First-principles data

| formula | space group | theory | result |
|---|---|---|---|
| orthorhombic V6Mo5Al | Immm, no. 71 | r²SCAN | electrons per atom (filled shells, V 3d) 3.9; band centre from the Fermi level (filled shells, V 3d) -1.73 eV; electrons per atom (filled shells, Mo 4d) 5.4; band centre from the Fermi level (filled shells, Mo 4d) -2.24 eV; electrons per atom (filled shells, Al 3p) 2.5; band centre from the Fermi level (filled shells, Al 3p) -2.93 eV |
| tetragonal SrRhGa4Ge2 | P4/mmm, no. 123 | r²SCAN | quadrupole coupling size (Ge) 22.0 MHz; highest NQR line (Ge) 3.67 MHz |
| monoclinic Pd3SbP | P21/c, no. 14 | r²SCAN | calculated band gap with spin-orbit coupling 0.00 eV |
| tetragonal ScMg3Au12 | P4/mmm, no. 123 | r²SCAN | field gradient Vzz (Sc) 0.58 ×10²¹ V/m²; field gradient's asymmetry (Sc) 0.00; quadrupole coupling size (Sc) 3.08 MHz; highest NQR line (Sc) 0.660 MHz |
| hexagonal Ca6NiSb2 | P-62m, no. 189 | r2SCAN+rVV10 | sizes of spin moments (with spin-orbit coupling, Ni) 0.32 μB |
| orthorhombic potassium metaaluminate (KAlO2) | Pbca, no. 61 | r²SCAN | energy above hull 0.0 meV/atom; cohesive energy 5.34 eV/atom; density 2.86 g/cm³ |
| orthorhombic LiPa2TaO8 | Cmmm, no. 65 | r²SCAN | calculated least direct gap 3.30 eV; calculated band gap with spin-orbit coupling 3.01 eV |
| trigonal Zn3In2S6 | P3m1, no. 156 | r2SCAN+rVV10 | hole mass (in the ab plane) 0.61 m_e |